| crystal | space group | functional | result |
|---|---|---|---|
| triclinic C9H18CoN3OS2 | P-1 | r2SCAN+rVV10 | nitrogen 2p occupation number per atom 3.1; VBM-referenced center of mass of the occupied N 2p partial DOS -6.48 eV; hydrogen 1s occupation number per atom 0.7; VBM-referenced center of mass of the occupied H 1s partial DOS -6.43 eV; cobalt 3d occupation number per atom 7.5; VBM-referenced center of mass of the occupied Co 3d partial DOS -1.83 eV |
| rhombohedral FrRa2Zn2F9 | R3m | r²SCAN | zinc 3d occupation number per atom 10; VBM-referenced center of mass of the occupied Zn 3d partial DOS -2.96 eV; fluorine 2p occupation number per atom 5.8; VBM-referenced center of mass of the occupied F 2p partial DOS -1.98 eV |